Task: estimate the transition-state theory on r2SCAN+rVV10 (no better than guessing on published processes) result for the initial uptake of (2,4-dimethylpentadienyl)(ethylcyclopentadienyl)ruthenium with no inhibitor on bare cubic TaN(100), distorted versus amorphous SiO2 with 4.1 OH per nm² (p_precursor = 10 Pa) (remark: this method missed its lab check on sticking probabilities; first steps on ideal surfaces, not a film's selectivity; one patch of a glass that a learned potential made; the limits are for a further step that takes 1 s or no time; the slab has a lower form; this approach missed its lab check on selectivity; uptake on SiO2 is rough; uptake on TaN(100) may be too high).
Answer: lower limit of log10(uptake rate on TaN(100) / uptake rate on SiO2) at 150 °C 0.0 and upper end of the estimated range of log10 of the TaN(100)-to-SiO2 uptake rate ratio at 150 °C 7.8